LDA gives tetragonal HfTi5Fe4Ni2 (I4/mmm, No. 139) (remark: doubtful: it includes the strain energy of another functional's geometry) an E_mix (ref. Hf3Fe2Ni and Ti3Fe2Ni, both P4/mmm) of 24.74 meV atom⁻¹.
AM05 predicts that tetragonal Hf5TiFe4Ni2 (I4/mmm, No. 139) (remark: doubtful: it includes the strain energy of another functional's geometry) has an E_mix (ref. Hf3Fe2Ni and Ti3Fe2Ni, both P4/mmm) of 7.377 meV atom⁻¹.